DFT results

Si (space group Fd-3m), Ta on Si's site at the 30° Shockley partial, Burgers vector 1/6⟨112⟩, line along ⟨110⟩, glide plane (111), core structure: glide set, with its core atoms paired along the line, one defect per 15.4 Å of line
functional: r2SCAN
remark: this method missed its lab check
binding energy to the dislocation (positive = attractive) at a Fermi level 0.14 eV above the VBM: 1.45 eV
binding energy to the dislocation (positive = attractive) at a Fermi level 0.73 eV above the VBM: 1.01 eV

GaAs (space group F-43m), interstitial Ni at the As core of the perfect 60° dislocation, Burgers vector 1/2⟨110⟩, line along ⟨110⟩, glide plane (111), core structure: glide set, with a 5/7 ring and a single period, one defect per 16.0 Å of line
functional: HSE06 on r2SCAN geometries
remark: the same calculation in r2SCAN missed its lab check in Si
defect–dislocation interaction energy at defect charge q = 0, with attraction counted as positive: 1.17 eV
defect–dislocation interaction energy at defect charge q = +1, with attraction counted as positive: 1.24 eV

InP (space group F-43m), Ni on In's site at the perfect screw dislocation, Burgers vector 1/2⟨110⟩, line along ⟨110⟩, core structure: glide set, reconstructed with a double period, one defect per 16.7 Å of line
functional: r2SCAN
remark: this method missed its lab check in Si
dislocation binding energy with the Fermi level at the middle of the band gap, positive if attractive, defect charge -1 in the bulk and 0 at the dislocation core: 0.58 eV
defect–dislocation interaction energy at defect charge q = 0, with attraction counted as positive: 0.69 eV
defect–dislocation interaction energy at defect charge q = -1, with attraction counted as positive: 0.19 eV

SiC (space group P63mc), N substituting for C at the Si-core vacancy-type Frank partial dislocation, 4H polytype, b = 1/4[0001], ξ along ⟨11-20⟩, faulted (0001) plane, lowest-energy core among those searched, 12.3 Å line length per defect
functional: HSE06 on r2SCAN geometries
remark: the same calculation in r2SCAN missed its lab check in Si
defect–dislocation interaction energy at defect charge q = +1, with attraction counted as positive: 0.39 eV